Computed values

compound & symmetry & system & functional & remark & result \\
\hline
InAl$_3$O$_6$ & R3, no. 146 & $\mathrm{Zr_{Al}}$ (site 1 of 3), 1 out of 12 & DFT-LDA & doubtful & M$_{tot}$ per cell 0.000 μ_B; largest atomic spin magnetic moment 0.000 μ_B \\
Au$_5$CuSn$_6$ & R$\bar{3}$, no. 148 & - & r²SCAN & - & E$_{form}$ -0.1 eV per atom \\
ScZnGaO$_4$ & R3m, no. 160 & $\mathrm{V_{O}}$[0] (next to 1 Ga and 3 Sc), supercell of 28 atoms & DFT-LDA & - & average nearest-neighbor outward relaxation at the defect site -0.134 Å; maximum host-atom displacement Δr$_{max}$ 0.942 Å \\
AlVC2 & P3m1 & - & rev-vdW-DF2 & doubtful: it includes the strain energy of another functional's geometry & E$_{form}$ 0.1 eV per atom \\
NbW2MoS8 & P3m1 & neutral Mo-on-W antisite (site 1 of 2), 36-atom cell, from the pure elements & PET-OMat-S (machine-learned potential) & doubtful: it includes the strain energy of another functional's geometry & E$_f$ -0.2 eV \\
InGaAlP3 & P3m1 & Sn substituting for In, 1 in 4 & GGA-PBE & doubtful & substitutional energy 1.1 eV \\
Ge$_3$Si$_3$N$_8$ & Pm, no. 6 & $\mathrm{V_{Si}}$[0] (site 2 of 3), supercell of 42 atoms & GGA-PBE & - & average nearest-neighbor outward relaxation at the defect site 0.100 Å; maximum host-atom displacement Δr$_{max}$ 0.261 Å \\
(010) In$_2$Al$_2$N$_3$As surface & Cm, no. 8 & t$_{film}$ = 7.0 Å & DFT-LDA & - & electron affinity (EA) 4.5 eV \\
1T-HfS2 & P-3m1 & sheet, 3 layers & rev-vdW-DF2 & - & energy of cleavage 0.3 J m⁻² \\
NbP & I4$_1$md, no. 109 & - & GGA-PBEsol & - & volume 16 Å³ per atom \\
LuN & Fm-3m & (001) surface, 11.9 Å film & RPBE & - & surface energy 1.1 J m⁻² \\
(0001) B$_6$P surface & R$\bar{3}$m, no. 166 & t$_{film}$ = 7.9 Å & GGA-PBE & - & electron affinity (EA) 4.3 eV \\